Computed values

Task: estimate the r2SCAN+D4 result for CuBC4N4 (space group P-43m) (uniaxial strain ∥ [001]: -4.5%).
Answer: static dielectric constant κ 3.3